1. Hf4WN4 in I4/m, +3.6% biaxial strain in the (100) plane, other dimensions held: r2SCAN mean distance to the nearest neighbour 2.213 Å, shortest distance from W to its first shell of neighbours 2.251 Å, longest distance from W to its first shell of neighbours 2.329 Å
2. SrRuTeO6 in P312: HISS largest spin moment on one atom 1.400 μB
3. NbW4Cr5 in #123: HSE06 (remark: doubtful: the cells may be in different spin or electronic states, so their differences needn't come from the stated change) formation energy 0.47 eV per atom
4. CuSiO3 in Pmma, -0.8% biaxial strain in the (001) plane: PBEsol+D3(BJ) (remark: not the ground state) largest spin moment on one atom 0.629 μB
5. K2CrSe2 in #72: HSE06 (remark: not the ground state; doubtful: it relaxed to a cell whose proportions differ from the given one's by over 8%) formation energy -1.07 eV per atom
6. AlB7P6As2 in #156: MACE-MPA-0 (machine-learned potential) elastic constant C44 45.49 GPa, Poisson's ratio (Hill average) 0.295, Vickers hardness (empirical estimate) 8.931 GPa, longitudinal speed of sound in a polycrystal 7.641 km/s, transverse speed of sound in a polycrystal 4.121 km/s, elastic Debye temperature 581.5 K
7. Pt3Ni4Cu in I4/mmm: rMS-RPBEl (remark: doubtful: it includes the strain energy of another functional's geometry) formation energy -0.08 eV per atom
8. Ag4Al3 in #107: PBEsol volume 16.3 Å³ per atom
9. NiAu2 in #139: WC calculated band gap 0.00 eV
10. WMo3S2Te6 in #44, (010)-plane biaxial strain: +0.5%: rev-vdW-DF2 mean electron effective mass 0.65 electron masses
11. SrSiF in #166: PBEsol bulk modulus 64 GPa
12. Al2SeSCl2 in #6, [010] axis strained uniaxially by -1.2%: rev-vdW-DF2 onset of strong absorption (10 per μm) 4.247 eV, reflectance at 589 nm 14.53 %, refractive index at 589 nm 2.232, extinction coefficient at 589 nm 0.000, refractive index at 193 nm 1.969, extinction coefficient at 193 nm 1.516
13. Cr3Mn4 in I4/mmm: PET-OMat-S (machine-learned potential) elastic constant C44 104.3 GPa, Poisson's ratio (Hill average) 0.176, longitudinal speed of sound in a polycrystal 5.583 km/s, transverse speed of sound in a polycrystal 3.499 km/s, elastic Debye temperature 512.0 K
14. KBiRu2O6 in #123: AM05 calculated band gap 0.00 eV
15. B7P4Sb3 in #160: MACE-MPA-0 (machine-learned potential) lowest optical phonon at the zone centre (negative if imaginary) 49.30 cm⁻¹
16. Ru7Si2O12 in C2/c, on the lattice of Fe7Si2O12: HSE06 density of states within about 0.4 eV of the Fermi level 0.181 states/eV per atom, spin polarisation near the Fermi level 15.84 %, largest spin moment on one atom 1.906 μB
17. ZrSe5 in Cmcm: MS2 calculated band gap 0.00 eV
18. Pt5Ni2 in #139, [110] axis strained uniaxially by +1.5%: HSE06 calculated band gap 0.00 eV
19. thortveitite-type Sc2Ge2O7 in C2/m, at 9 GPa: BEEF-vdW median energy of the optical transitions 8.600 eV
20. Ca2Ag in #139: r²SCAN-L (remark: doubtful: it includes the strain energy of another functional's geometry) energy relative to the I4/mcm structure 21.80 meV/atom
21. B2PAs in I-42d: PBEsol mean electron effective mass 0.30 electron masses
22. Y2PdMn3In4 in #115: PET-OMat-S (machine-learned potential) volume 22.1 Å³ per atom
23. Lu2ScO2 in #139: WC density of states within about 0.2 eV of the Fermi level 0.855 states/eV per atom
24. Pb3MgS4 in #123, (001) in-plane biaxial strain of +3%, no out-of-plane cell relaxation: SCAN calculated smallest direct gap 0.731 eV